formula, system, method, remark, result
Si on Ga's site with added H near the interface of Al2O3 on Al0.25Ga0.75N(0001), "3.4 Å into the Al0.25Ga0.75N from interface 1, the Ga face, (0001), of Al0.25Ga0.75N against Al2O3", TASK, one site in one model; a metastable level in HSE06; the passivant doesn't stay bonded at the defect; the same calculation in HSE06 missed its lab check, defect transition level (+2/+1) above EV of Al₀.₂₅Ga₀.₇₅N 2.67 eV; defect transition level (+1/0) above EV of Al₀.₂₅Ga₀.₇₅N 1.63 eV
Ga at the Si site near the SiO₂-on-Al₀.₂₅Ga₀.₇₅N polar-face interfaces, "2.3 Å into the amorphous SiO2 from interface 1, the metal face, (0001), of Al0.25Ga0.75N against SiO2, at a site bonded to 4 O", TASK, one site in one model; one charge is only metastable; includes a wider rearrangement of the stack; the same calculation in HSE06 missed its lab check, defect transition level (0/-1) above EV of Al₀.₂₅Ga₀.₇₅N -0.31 eV
V_N carrying 2 extra H atoms near the Si₃N₄ interface with the polar faces of Al₀.₂₅Ga₀.₇₅N, "1.2 Å into the amorphous Si3N4 from interface 1, the metal face, (0001), of Al0.25Ga0.75N against Si3N4", TASK, one site in one model; the glass itself may hold the carrier; the defect moves or rebonds away from this site; the same calculation in HSE06 missed its lab check, defect transition level (+3/+1) above EV of Al₀.₂₅Ga₀.₇₅N 0.95 eV